First-principles data

At the DFT-r2SCAN level, monoclinic Mg2Cd4TeSSe4 [C2/m, monoclinic] shows a density of 5.940 g/cm³, a mean distance to the nearest neighbour of 2.747 Å, a lattice constant a of 6.942 Å, a lattice constant b of 12.02 Å, a lattice constant c of 6.919 Å and a β of the conventional cell of 109.4 °. At the DFT-r2SCAN level, AlB2-type TiB2 [P6/mmm, hexagonal] shows a density of 4.519 g/cm³, a mean distance to the nearest neighbour of 1.956 Å, a lattice constant a of 3.025 Å, a lattice constant c of 3.222 Å and a mean distance from Ti to its 12 nearest neighbours of 2.376 Å. Experiment gives TiB2 (P6/mmm) a density of 4.5 g/cm³ (whisker) and a = 3.04, c = 3.23 Å (C32). At the DFT-PBEsol level, Zr2VRe [R-3m] shows a density of 9.826 g/cm³, a mean distance to the nearest neighbour of 2.841 Å, a lattice constant a of 4.636 Å, a lattice constant c of 11.43 Å and a mean distance from the Re site to its 8 nearest neighbours of 2.845 Å. At the DFT-r2SCAN level, rhombohedral BePb2Zn2Te5 [R3m, rhombohedral] shows a density of 5.976 g/cm³, a mean distance to the nearest neighbour of 2.728 Å, a lattice constant a of 4.302 Å, a lattice constant c of 62.00 Å and a mean distance from the Pb site to its 4 nearest neighbours of 3.134 Å. According to DFT-r2SCAN, MgScPt [I4mm] has a density of 7.846 g/cm³, a mean distance to the nearest neighbour of 2.783 Å, a lattice constant a of 3.440 Å, a lattice constant c of 9.453 Å and a mean distance from the Pt site to its 8 nearest neighbours of 2.814 Å. According to DFT-r2SCAN, tetragonal WRuIr2 [I4/mmm, tetragonal] has a density of 19.36 g/cm³, a mean distance to the nearest neighbour of 2.725 Å, a lattice constant a of 3.854 Å, a lattice constant c of 7.729 Å and a mean distance from the Ir site to its 12 nearest neighbours of 2.728 Å. According to DFT-HSE06, orthorhombic KNa2P [Pmmn, orthorhombic] has a density of 1.716 g/cm³, a mean distance to the nearest neighbour of 3.062 Å, a lattice constant a of 4.923 Å, a lattice constant b of 6.444 Å, a lattice constant c of 7.082 Å and a mean distance from the K site to its 16 nearest neighbours of 3.827 Å. According to DFT-r2SCAN, orthorhombic Pb2IrO3 [Immm, orthorhombic] has a density of 11.43 g/cm³, a mean distance to the nearest neighbour of 2.152 Å, a lattice constant b of 3.824 Å, a lattice constant c of 13.01 Å and a mean distance from the Pb site to its 7 nearest neighbours of 2.680 Å.